First-principles data

Within r²SCAN+rVV10, Ba6N3HCl2 (P-3m1, #164) is found to have a rms displacement at 298 K (Cl, c) of 0.113 Å and a rms displacement at 298 K (Cl, perpendicular to c) of 0.135 Å.
Within r2SCAN, Ir2CaGe2 (I4/mmm, #139) is found to have a vibrational free energy (50 K) of 31 meV/atom, a vibrational free energy (100 K) of 27 meV/atom, a vibrational free energy (200 K) of 9 meV/atom, a vibrational free energy (298 K) of -21 meV/atom, a vibrational free energy (600 K) of -154 meV/atom and a vibrational free energy (1000 K) of -390 meV/atom.
Within r2SCAN, Re6Sr2S11 (R-3c, #167) (T/K = 300) is found to have a cubic forces at classical thermal displacements percent of harmonic of 12, a four phonon percent of heat carrying phonons scattering of 13 and a tunnelling percent of conductivity of 7.
Al2GaN3 (Cm, #8) was studied in r2SCAN, where its elastic constant (C11) equals 372 GPa, its elastic constant (C12) equals 111 GPa, its elastic constant (C13) equals 125 GPa, its elastic constant (C22) equals 393 GPa, its elastic constant (C23) equals 128 GPa and its elastic constant (C33) equals 370 GPa.